PBEsol on HSE06 geometries predicts that interstitial H next to interstitial H in cubic Y2O3 (space group Ia-3) (charge -1, spin 1/2, about C3 symmetry, nucleus: Y with 6 O at 2.26 to 2.32 Å and 1 H at 2.46 Å, 2.46 Å from the atom with the most spin, mean of 3 alike) (remark: this charge is never the stable one; the isotropic part lacks core polarization) has a ⁸⁹Y Fermi contact coupling a_iso of 5.54 MHz and an axial component b of the ⁸⁹Y hyperfine tensor (where A∥ = a + 2b) of -0.18 MHz.